Relaxed structures from a DFT study of N on O's site near the interface of SiO2 on the polar faces of GaN

They can include metastable forms and reference structures, such as a clean host or a free molecule. Learned potentials proposed many of the starting structures, and made any amorphous part.

A periodic cell (Ga79H6N76O72Si33, charge -1), relaxed in r2SCAN:
266
Lattice="11.4786 0 0 -0.4415 11.4701 0 0.483 -0.349 25.1699" pbc="T T T"
N 2.293 8.86 0.44
N 8.453 7.209 0.512
N 4.588 11.123 0.606
N 9.373 4.191 0.709
N 3.218 5.746 0.721
N 0.111 6.489 0.72
N 5.405 8.02 0.693
N 6.242 4.888 0.752
N 10.699 9.568 0.834
N 1.877 0.464 0.86
N 10.306 1.196 0.911
N 7.189 1.934 0.904
N 1.003 3.477 0.854
N 7.713 10.363 0.851
N 4.101 2.732 0.968
Ga 4.064 9.359 1.212
Ga 3.71 0.889 1.338
Ga 8.005 5.441 1.268
Ga 1.874 7.075 1.261
Ga 10.244 7.74 1.255
Ga 7.192 8.556 1.323
Ga 1.021 10.094 1.319
Ga 6.747 0.119 1.381
Ga 8.97 2.437 1.438
Ga 2.757 4.007 1.433
Ga 11.116 4.748 1.361
Ga 4.992 6.212 1.371
Ga 0.556 1.709 1.499
Ga 5.87 3.194 1.527
Ga 9.446 10.898 1.494
N 10.243 7.778 3.249
N 4.084 9.321 3.223
N 6.745 0.124 3.348
N 3.671 0.895 3.332
N 11.14 4.727 3.324
N 8.052 5.499 3.262
N 4.98 6.26 3.317
N 1.891 7.05 3.252
N 7.184 8.54 3.282
N 1.014 10.072 3.287
N 0.576 1.682 3.424
N 8.944 2.441 3.394
N 5.861 3.195 3.444
N 2.76 3.982 3.371
N 9.411 10.849 3.422
Ga 3.209 5.775 3.949
Ga 0.114 6.526 3.905
Ga 8.499 7.264 3.939
Ga 5.406 8.054 3.922
Ga 2.342 8.819 3.932
Ga 10.736 9.543 3.948
Ga 1.906 0.38 3.964
Ga 10.282 1.173 4.026
Ga 7.183 1.902 4.011
Ga 4.075 2.681 4.002
Ga 0.994 3.478 3.998
Ga 9.369 4.244 3.965
Ga 6.308 5.001 3.982
Ga 7.628 10.319 3.971
Ga 4.536 11.084 3.958
N 1.891 0.377 5.923
N 7.169 1.912 5.95
N 0.994 3.459 5.932
N 9.367 4.242 5.919
N 6.299 5 5.932
N 3.225 5.76 5.899
N 0.123 6.519 5.881
N 8.501 7.273 5.905
N 5.421 8.047 5.899
N 2.346 8.825 5.897
N 10.744 9.553 5.904
N 7.631 10.32 5.93
N 4.541 11.087 5.927
N 10.282 1.16 5.975
N 4.072 2.691 5.956
Ga 8.935 2.448 6.541
Ga 11.145 4.728 6.535
Ga 1.903 7.035 6.509
Ga 10.267 7.787 6.541
Ga 9.411 10.815 6.548
Ga 6.75 0.125 6.572
Ga 3.647 0.889 6.56
Ga 0.592 1.668 6.57
Ga 5.853 3.213 6.56
Ga 2.747 3.991 6.562
Ga 8.049 5.505 6.596
Ga 4.979 6.269 6.577
Ga 7.183 8.543 6.574
Ga 4.108 9.308 6.576
Ga 1.012 10.077 6.58
N 1.929 7.037 8.438
N 6.762 0.129 8.53
N 3.642 0.892 8.513
N 0.607 1.658 8.528
N 8.92 2.443 8.469
N 5.842 3.22 8.508
N 2.717 4.001 8.504
N 11.141 4.705 8.479
N 4.987 6.263 8.543
N 10.261 7.789 8.495
N 7.195 8.545 8.54
N 9.435 10.8 8.497
N 8.03 5.498 8.561
N 4.126 9.306 8.55
N 1.016 10.083 8.56
Ga 10.268 1.163 9.021
Ga 0.159 6.511 9.007
Ga 7.162 1.939 9.139
Ga 4.049 2.717 9.075
Ga 9.372 4.21 9.134
Ga 4.543 11.121 9.136
Ga 1.909 0.387 9.242
Ga 0.975 3.448 9.196
Ga 3.213 5.763 9.189
Ga 8.511 7.272 9.205
Ga 5.457 8.018 9.216
Ga 2.336 8.786 9.153
Ga 10.747 9.532 9.217
Ga 7.675 10.33 9.169
Ga 6.261 4.974 9.251
N 10.234 1.172 10.896
N 0.225 6.511 10.87
N 3.989 2.747 10.957
N 7.126 1.947 11.087
N 9.358 4.194 11.07
N 3.226 5.754 11.111
N 2.376 8.788 11.101
N 7.746 10.353 11.112
N 4.536 11.14 11.116
N 0.9 3.417 11.219
N 8.511 7.254 11.179
N 5.484 8.041 11.236
N 1.934 0.396 11.295
N 6.214 4.944 11.265
N 10.793 9.474 11.259
Ga 4.13 9.333 11.505
Ga 11.106 4.831 11.612
Ga 6.805 0.147 11.702
Ga 0.433 1.558 11.726
Ga 8.924 2.405 11.672
Ga 5.718 3.105 11.748
Ga 10.35 7.58 11.685
Ga 9.54 10.897 11.686
Ga 3.755 1.039 11.767
Ga 2.72 3.986 11.807
Ga 8.018 5.435 11.778
Ga 1.893 6.988 11.797
Ga 7.275 8.605 11.888
Ga 1.1 10.024 11.938
Ga 4.911 6.257 11.979
O 10.627 6.03 13.057
O 10.992 0.339 13.182
O 4.88 2.018 13.216
H 2.738 3.915 13.33
H 1.671 6.921 13.303
O 6.673 -0.183 13.436
O 8.955 1.981 13.433
O 8.192 5.268 13.563
O 7.433 8.916 13.675
O 1.478 9.757 13.678
O 4.792 6.379 13.799
Si 9.845 0.92 14.257
Si 9.611 5.552 14.254
Si 7.099 10.336 14.401
O 8.536 11.094 14.713
Si 4.964 2.383 14.836
O 6.053 3.611 14.873
O 3.12 8.037 14.934
O 3.603 10.592 14.921
O 10.168 4.223 14.955
Si 2.403 9.489 14.964
Si 3.919 6.647 15.142
O 3.512 2.87 15.347
O 2.832 5.435 15.322
O 9.63 6.8 15.28
O 10.592 1.662 15.477
O 5.456 1.151 15.735
O 0.994 3.473 15.711
O 6.142 10.211 15.703
Si 10.906 3.186 15.955
Si 2.51 3.983 15.972
O 7.368 5.831 16.017
Si 4.76 11.027 16.001
Si 6.771 4.303 16.163
O 1.563 9.619 16.321
Si 8.521 6.926 16.442
O 4.776 6.766 16.55
O 7.909 3.292 16.69
O 8.211 8.506 16.653
O 10.526 9.848 16.829
O 5.618 4.431 17.294
O 10.342 3.337 17.479
O 2.644 4.098 17.547
Si 0.515 9.639 17.529
Si 9.056 9.635 17.482
O 4.252 10.694 17.473
O 8.168 10.969 17.652
Si 5.254 5.912 17.873
O 9.115 6.44 17.866
Si 8.806 3.177 18.048
O 0.563 8.216 18.325
O 0.863 10.859 18.537
O 6.601 6.408 18.683
O 8.55 1.794 18.809
O 4.062 5.796 18.943
Si 4.82 -0.156 19.011
Si 8 0.276 18.965
Si 2.729 4.849 18.964
O 9.41 9.181 19.003
O 6.435 0.154 19.083
O 8.347 4.338 19.093
Si 8.13 5.946 19.061
N 3.925 1.17 19.241
O 1.448 5.829 19.157
Si 1.003 7.315 19.601
O 4.069 9.968 19.984
Si 1.222 -0.085 20.086
O 2.803 3.699 20.052
Si 3.102 2.095 20.285
O 2.267 8.016 20.312
O 8.176 11.07 20.317
O 1.554 1.455 20.413
Si 9.457 10.098 20.354
O 8.594 6.597 20.457
O 10.726 11.063 20.53
O 11.223 7.13 20.639
Si 2.901 9.384 20.924
O 1.709 10.468 21.042
Si 9.764 7.358 21.284
O 9.45 8.935 21.472
O 3.865 2.258 21.755
O 5.356 0.07 22.304
O 3.253 8.966 22.486
Si 4.795 1.494 22.784
O 9.659 6.747 22.817
O 5.745 8.976 23.424
O 4.934 4.501 23.507
O 1.118 7.647 23.509
O 6.016 2.236 23.598
O 9.768 2.226 23.632
O 8.358 4.414 23.643
O 11.059 4.587 23.554
O 2.326 5.046 23.576
O 6.973 6.573 23.655
Ga 5.588 10.725 23.747
O 7.783 -0.237 23.817
O 1.126 1.208 23.764
O 4.27 6.927 23.809
O 8.329 8.638 23.841
Si 2.279 8.713 23.763
O 9.91 10.654 23.837
Ga 0.759 5.901 23.918
Si 8.53 7.052 23.933
O 1.59 10.193 23.892
O 3.721 0.97 23.978
Ga 6.598 3.988 23.962
Ga 10.859 0.894 24.094
Si 9.786 3.767 24.051
Si 3.778 5.394 24.087
Si 5.734 7.568 24.086
Si 8.44 10.175 24.245
Si 2.306 0.269 24.262
H 7.64 1.552 25.047
H 1.495 3.067 25
H 11.133 9.341 24.987
H 4.678 2.401 25.122

A periodic cell (Ga79H6N76O72Si33, charge +1), relaxed in r2SCAN:
266
Lattice="11.4786 0 0 -0.4415 11.4701 0 0.483 -0.349 25.1699" pbc="T T T"
N 2.299 8.861 0.432
N 8.455 7.216 0.51
N 4.585 11.129 0.603
N 9.376 4.196 0.702
N 6.244 4.896 0.748
N 3.215 5.745 0.723
N 0.112 6.496 0.718
N 5.405 8.023 0.688
N 1.891 0.485 0.827
N 1.004 3.483 0.847
N 10.707 9.58 0.82
N 7.715 10.366 0.841
N 10.31 1.201 0.904
N 7.193 1.938 0.897
N 4.105 2.734 0.966
Ga 4.067 9.36 1.217
Ga 8.011 5.447 1.269
Ga 1.873 7.076 1.266
Ga 10.249 7.751 1.252
Ga 7.193 8.56 1.325
Ga 1.027 10.11 1.307
Ga 6.754 0.126 1.385
Ga 3.714 0.897 1.359
Ga 8.972 2.445 1.436
Ga 2.756 4.008 1.44
Ga 11.117 4.754 1.362
Ga 4.991 6.215 1.375
Ga 0.56 1.718 1.494
Ga 5.875 3.199 1.523
Ga 9.449 10.902 1.491
N 10.244 7.787 3.244
N 4.085 9.328 3.22
N 6.745 0.13 3.345
N 3.672 0.9 3.334
N 11.14 4.733 3.321
N 8.053 5.505 3.26
N 4.979 6.265 3.317
N 1.891 7.057 3.251
N 7.183 8.546 3.28
N 1.016 10.084 3.273
N 0.578 1.687 3.417
N 8.945 2.447 3.39
N 5.861 3.2 3.439
N 2.759 3.987 3.374
N 9.411 10.855 3.416
Ga 3.208 5.781 3.95
Ga 0.113 6.533 3.903
Ga 8.501 7.271 3.937
Ga 5.407 8.059 3.923
Ga 2.341 8.827 3.928
Ga 10.737 9.551 3.943
Ga 1.905 0.386 3.966
Ga 10.282 1.179 4.023
Ga 7.184 1.909 4.01
Ga 4.077 2.689 4.005
Ga 0.992 3.483 3.998
Ga 9.369 4.249 3.964
Ga 6.309 5.006 3.982
Ga 7.629 10.324 3.97
Ga 4.538 11.087 3.961
N 1.888 0.386 5.921
N 7.167 1.92 5.948
N 0.991 3.467 5.932
N 9.365 4.25 5.918
N 6.298 5.007 5.932
N 3.222 5.768 5.899
N 0.12 6.527 5.879
N 8.498 7.282 5.903
N 5.419 8.055 5.898
N 2.344 8.834 5.893
N 10.742 9.562 5.899
N 7.629 10.327 5.928
N 4.539 11.094 5.926
N 10.28 1.168 5.971
N 4.071 2.698 5.957
Ga 8.932 2.457 6.541
Ga 11.141 4.737 6.534
Ga 1.899 7.045 6.505
Ga 10.264 7.796 6.537
Ga 9.408 10.824 6.546
Ga 6.749 0.133 6.572
Ga 3.645 0.897 6.56
Ga 0.588 1.677 6.569
Ga 5.852 3.221 6.561
Ga 2.744 3.999 6.56
Ga 8.047 5.514 6.595
Ga 4.977 6.277 6.575
Ga 7.181 8.551 6.573
Ga 4.106 9.316 6.575
Ga 1.009 10.086 6.576
N 1.925 7.043 8.436
N 6.759 0.136 8.53
N 3.638 0.9 8.513
N 0.601 1.667 8.527
N 8.915 2.452 8.47
N 5.839 3.226 8.509
N 2.713 4.008 8.504
N 11.136 4.714 8.48
N 4.984 6.27 8.542
N 10.258 7.796 8.493
N 7.192 8.554 8.54
N 9.429 10.809 8.498
N 8.027 5.507 8.561
N 4.124 9.313 8.551
N 1.012 10.09 8.556
Ga 10.264 1.17 9.022
Ga 0.154 6.519 9.004
Ga 7.159 1.945 9.139
Ga 4.046 2.725 9.073
Ga 9.368 4.217 9.137
Ga 2.332 8.793 9.145
Ga 4.541 11.129 9.133
Ga 1.903 0.395 9.234
Ga 0.971 3.456 9.195
Ga 6.26 4.98 9.248
Ga 3.21 5.769 9.183
Ga 8.508 7.28 9.204
Ga 5.456 8.024 9.215
Ga 10.742 9.541 9.21
Ga 7.67 10.338 9.173
N 10.226 1.183 10.899
N 0.222 6.521 10.87
N 3.981 2.758 10.958
N 7.12 1.953 11.089
N 9.353 4.204 11.075
N 3.224 5.761 11.109
N 2.37 8.794 11.095
N 7.736 10.364 11.121
N 4.529 11.148 11.118
N 0.895 3.428 11.22
N 8.506 7.265 11.181
N 5.481 8.046 11.239
N 1.923 0.406 11.289
N 6.211 4.951 11.261
N 10.784 9.485 11.251
Ga 4.124 9.338 11.493
Ga 11.1 4.843 11.614
Ga 6.794 0.157 11.709
Ga 0.425 1.57 11.719
Ga 8.915 2.414 11.677
Ga 5.714 3.115 11.74
Ga 10.344 7.595 11.68
Ga 9.532 10.907 11.687
Ga 3.741 1.045 11.751
Ga 2.713 3.997 11.805
Ga 8.012 5.447 11.78
Ga 1.889 7 11.786
Ga 7.269 8.614 11.892
Ga 1.087 10.034 11.914
Ga 4.911 6.264 11.973
O 10.628 6.047 13.062
O 10.963 0.336 13.193
O 4.878 2.034 13.217
H 2.726 3.946 13.332
H 1.679 6.91 13.297
O 8.935 1.991 13.441
O 6.652 -0.171 13.45
O 8.183 5.298 13.569
O 7.421 8.931 13.685
O 1.456 9.764 13.658
O 4.792 6.347 13.799
Si 9.826 0.933 14.265
Si 9.604 5.581 14.253
Si 7.089 10.35 14.405
Si 4.954 2.417 14.822
O 8.508 11.118 14.756
O 6.048 3.635 14.878
O 3.151 8.063 14.883
Si 2.382 9.484 14.929
O 3.55 10.627 14.942
O 10.148 4.255 14.973
Si 3.925 6.663 15.128
O 3.502 2.897 15.345
O 9.62 6.835 15.278
O 2.82 5.473 15.366
O 10.577 1.684 15.483
O 0.979 3.499 15.722
O 6.111 10.226 15.71
O 5.425 1.184 15.751
Si 10.888 3.209 15.954
Si 2.496 4.004 15.967
O 7.354 5.866 16.025
Si 4.743 11.061 15.954
Si 6.763 4.337 16.159
O 1.536 9.559 16.291
Si 8.509 6.964 16.434
O 4.777 6.814 16.539
O 8.193 8.549 16.645
O 7.894 3.324 16.703
O 10.498 9.923 16.854
O 5.606 4.466 17.295
O 10.335 3.358 17.489
Si 0.49 9.604 17.489
Si 9.02 9.676 17.481
O 4.242 10.736 17.471
O 2.645 4.06 17.558
O 8.102 11 17.681
Si 5.253 5.957 17.855
O 9.097 6.495 17.868
Si 8.799 3.235 18.052
O 0.481 8.186 18.287
O 0.957 10.796 18.51
O 6.58 6.456 18.687
O 8.525 1.854 18.835
Si 2.722 4.891 18.924
O 4.04 5.84 18.913
Si 4.897 -0.264 19.003
Si 8.026 0.338 19.001
O 9.369 9.22 19.004
O 8.337 4.392 19.097
O 1.419 5.821 19.137
Si 8.114 6.001 19.064
O 6.423 0.224 19.174
N 4.074 1.235 19.214
Si 0.951 7.306 19.567
Si 1.231 -0.152 20.038
O 2.834 3.742 20.047
O 4.047 9.971 19.986
O 1.694 1.407 20.203
O 2.227 8.045 20.226
Si 3.133 2.183 20.287
O 8.185 11.119 20.344
Si 9.452 10.12 20.357
O 8.568 6.659 20.459
O 10.734 11.104 20.465
O 11.206 7.129 20.631
Si 2.872 9.344 20.936
O 1.731 10.49 21.045
Si 9.756 7.377 21.296
O 9.495 8.971 21.476
O 4.072 2.228 21.601
O 5.332 0.028 22.343
O 3.247 8.892 22.451
Si 4.867 1.486 22.801
O 9.658 6.76 22.816
O 5.719 8.955 23.404
O 4.904 4.437 23.526
O 11.064 4.595 23.54
O 1.112 7.663 23.511
O 6.088 2.237 23.559
O 9.771 2.235 23.617
O 8.368 4.432 23.635
O 2.32 5.045 23.562
O 1.107 1.185 23.704
O 6.969 6.557 23.654
O 7.784 -0.25 23.795
O 4.281 6.895 23.798
O 8.311 8.633 23.825
Si 2.295 8.702 23.774
O 1.688 10.219 23.848
Ga 5.6 10.692 23.786
O 9.909 10.652 23.82
O 3.672 1.115 23.899
Ga 0.758 5.909 23.924
Si 8.526 7.046 23.938
Si 9.793 3.775 24.046
Ga 6.609 4.017 23.967
Ga 10.846 0.896 24.1
Si 3.771 5.375 24.096
Si 5.733 7.556 24.087
Si 2.317 0.302 24.235
Si 8.443 10.168 24.238
H 7.646 1.559 25.04
H 1.499 3.089 24.993
H 11.13 9.348 24.973
H 4.652 2.413 25.121

A periodic cell (Ga79H6N76O72Si33, net moment 1 μB), relaxed in r2SCAN:
266
Lattice="11.4786 0 0 -0.4415 11.4701 0 0.483 -0.349 25.1699" pbc="T T T"
N 2.297 8.865 0.433
N 8.454 7.218 0.509
N 4.586 11.132 0.601
N 9.376 4.198 0.701
N 6.244 4.897 0.746
N 3.216 5.75 0.719
N 0.112 6.497 0.716
N 5.405 8.027 0.687
N 1.885 0.481 0.838
N 1.004 3.485 0.847
N 10.704 9.58 0.823
N 7.714 10.37 0.841
N 10.308 1.204 0.905
N 7.192 1.941 0.896
N 4.104 2.737 0.965
Ga 4.066 9.364 1.217
Ga 8.009 5.448 1.269
Ga 1.874 7.079 1.266
Ga 10.248 7.752 1.254
Ga 7.192 8.563 1.325
Ga 1.024 10.108 1.313
Ga 6.751 0.129 1.385
Ga 3.712 0.899 1.354
Ga 8.971 2.447 1.437
Ga 2.757 4.011 1.438
Ga 11.117 4.755 1.362
Ga 4.992 6.218 1.373
Ga 0.559 1.719 1.498
Ga 5.874 3.201 1.524
Ga 9.448 10.904 1.493
N 1.891 7.059 3.249
N 10.244 7.788 3.244
N 4.085 9.33 3.219
N 6.745 0.132 3.345
N 3.671 0.902 3.332
N 11.14 4.735 3.32
N 8.053 5.507 3.258
N 4.98 6.267 3.314
N 7.183 8.548 3.278
N 1.016 10.083 3.276
N 0.577 1.689 3.418
N 8.945 2.449 3.389
N 5.861 3.202 3.438
N 2.76 3.989 3.37
N 9.411 10.857 3.416
Ga 3.209 5.782 3.949
Ga 0.113 6.534 3.905
Ga 8.5 7.272 3.937
Ga 5.407 8.061 3.923
Ga 2.341 8.828 3.929
Ga 10.737 9.552 3.946
Ga 1.905 0.388 3.966
Ga 10.282 1.181 4.025
Ga 7.184 1.911 4.011
Ga 4.077 2.691 4.004
Ga 0.993 3.485 3.998
Ga 9.369 4.251 3.965
Ga 6.309 5.008 3.982
Ga 7.629 10.326 3.971
Ga 4.537 11.09 3.961
N 1.89 0.386 5.92
N 7.169 1.921 5.947
N 0.992 3.468 5.93
N 9.366 4.25 5.916
N 6.299 5.008 5.93
N 3.224 5.768 5.896
N 0.122 6.527 5.878
N 8.5 7.282 5.901
N 5.42 8.055 5.896
N 2.345 8.834 5.893
N 10.743 9.562 5.899
N 7.63 10.328 5.927
N 4.54 11.095 5.925
N 10.281 1.169 5.971
N 4.072 2.699 5.954
Ga 8.934 2.457 6.54
Ga 11.143 4.737 6.534
Ga 1.902 7.043 6.506
Ga 10.266 7.795 6.537
Ga 9.41 10.824 6.546
Ga 6.75 0.133 6.571
Ga 3.646 0.898 6.559
Ga 0.59 1.677 6.569
Ga 5.853 3.221 6.559
Ga 2.745 3.999 6.559
Ga 8.048 5.513 6.594
Ga 4.979 6.277 6.574
Ga 7.182 8.551 6.571
Ga 4.107 9.315 6.574
Ga 1.011 10.085 6.576
N 1.926 7.044 8.434
N 6.761 0.137 8.528
N 3.64 0.901 8.511
N 0.604 1.668 8.526
N 8.917 2.452 8.468
N 5.841 3.228 8.508
N 2.715 4.009 8.501
N 11.138 4.714 8.478
N 4.985 6.271 8.539
N 10.259 7.797 8.492
N 7.194 8.555 8.538
N 4.124 9.314 8.549
N 9.432 10.81 8.496
N 8.028 5.507 8.559
N 1.013 10.091 8.555
Ga 10.265 1.172 9.02
Ga 0.156 6.52 9.003
Ga 7.161 1.947 9.136
Ga 4.046 2.727 9.071
Ga 9.369 4.219 9.134
Ga 2.332 8.793 9.145
Ga 4.542 11.13 9.13
Ga 1.904 0.396 9.232
Ga 0.973 3.458 9.191
Ga 6.26 4.983 9.246
Ga 3.211 5.771 9.183
Ga 8.509 7.281 9.2
Ga 5.456 8.025 9.21
Ga 10.743 9.542 9.209
Ga 7.671 10.339 9.168
N 10.23 1.182 10.897
N 0.222 6.52 10.869
N 3.984 2.757 10.956
N 7.123 1.954 11.086
N 9.354 4.203 11.072
N 3.223 5.763 11.106
N 2.371 8.795 11.095
N 7.739 10.364 11.115
N 4.533 11.148 11.114
N 0.898 3.428 11.216
N 8.508 7.263 11.178
N 5.482 8.047 11.234
N 1.927 0.404 11.289
N 6.212 4.953 11.262
N 10.787 9.484 11.251
Ga 4.126 9.338 11.488
Ga 11.103 4.84 11.608
Ga 6.799 0.156 11.701
Ga 3.746 1.044 11.749
Ga 0.431 1.57 11.714
Ga 8.92 2.413 11.672
Ga 5.716 3.115 11.736
Ga 10.347 7.592 11.674
Ga 9.536 10.906 11.681
Ga 2.716 3.997 11.803
Ga 8.015 5.444 11.776
Ga 1.891 6.996 11.791
Ga 7.272 8.614 11.884
Ga 1.093 10.031 11.918
Ga 4.909 6.264 11.969
O 10.628 6.038 13.06
O 10.971 0.336 13.189
O 4.878 2.032 13.216
H 2.732 3.938 13.329
H 1.675 6.925 13.299
O 6.662 -0.167 13.443
O 8.944 1.992 13.437
O 8.183 5.292 13.567
O 7.429 8.931 13.675
O 1.461 9.761 13.663
O 4.786 6.37 13.795
Si 9.605 5.572 14.249
Si 9.832 0.931 14.258
Si 7.093 10.349 14.396
O 8.515 11.115 14.745
Si 4.957 2.405 14.824
O 6.049 3.626 14.882
O 3.133 8.057 14.923
Si 2.384 9.489 14.94
O 3.566 10.617 14.932
O 10.148 4.246 14.971
Si 3.922 6.661 15.133
O 9.624 6.823 15.279
O 3.507 2.886 15.351
O 2.827 5.461 15.357
O 10.582 1.678 15.48
O 5.435 1.172 15.746
O 0.983 3.493 15.716
O 6.122 10.218 15.699
Si 10.892 3.202 15.951
Si 2.501 3.997 15.966
O 7.362 5.849 16.029
Si 4.752 11.047 15.962
Si 6.767 4.321 16.164
O 1.536 9.599 16.299
Si 8.516 6.949 16.437
O 4.783 6.796 16.542
O 8.199 8.533 16.647
O 7.898 3.307 16.704
O 10.499 9.916 16.856
O 5.612 4.451 17.301
O 10.34 3.35 17.486
Si 0.494 9.629 17.503
Si 9.021 9.666 17.483
O 4.253 10.716 17.466
O 2.639 4.07 17.555
O 8.101 10.985 17.677
Si 5.256 5.941 17.859
O 9.105 6.478 17.869
Si 8.806 3.212 18.053
O 0.503 8.208 18.299
O 0.933 10.828 18.524
O 6.588 6.439 18.689
O 8.545 1.831 18.831
Si 2.72 4.884 18.932
O 4.046 5.827 18.919
Si 4.878 -0.23 18.99
Si 8.005 0.32 18.993
O 9.371 9.207 19.004
O 8.343 4.373 19.096
O 1.426 5.833 19.136
Si 8.121 5.981 19.063
O 6.414 0.243 19.153
N 4.014 1.24 19.185
Si 0.965 7.318 19.575
O 2.817 3.737 20.048
O 4.034 9.994 19.981
Si 1.21 -0.127 20.06
O 2.24 8.042 20.247
O 1.648 1.42 20.271
Si 3.109 2.169 20.299
O 8.161 11.096 20.338
Si 9.438 10.112 20.356
O 8.579 6.637 20.459
O 10.712 11.099 20.479
O 11.211 7.136 20.632
Si 2.872 9.365 20.933
O 1.706 10.483 21.049
Si 9.758 7.372 21.293
O 9.478 8.961 21.474
O 4.002 2.242 21.648
O 5.336 0.045 22.329
O 3.247 8.923 22.459
Si 4.841 1.494 22.795
O 9.658 6.76 22.817
O 5.727 8.967 23.406
O 4.916 4.467 23.515
O 11.062 4.599 23.539
O 1.117 7.66 23.506
O 6.064 2.241 23.565
O 9.775 2.237 23.616
O 8.365 4.428 23.633
O 2.324 5.05 23.562
O 1.113 1.194 23.718
O 6.971 6.568 23.652
O 7.784 -0.242 23.797
O 4.276 6.913 23.799
O 8.318 8.641 23.828
Si 2.292 8.708 23.772
Ga 5.595 10.708 23.774
O 9.908 10.659 23.82
O 3.688 1.072 23.928
Ga 0.76 5.909 23.924
Si 8.527 7.054 23.938
O 1.657 10.213 23.861
Si 9.791 3.777 24.045
Ga 6.606 4.01 23.966
Ga 10.85 0.9 24.101
Si 3.774 5.387 24.092
Si 5.733 7.566 24.085
Si 2.313 0.295 24.246
Si 8.441 10.175 24.239
H 7.645 1.56 25.04
H 1.498 3.085 24.993
H 11.13 9.35 24.976
H 4.66 2.41 25.119
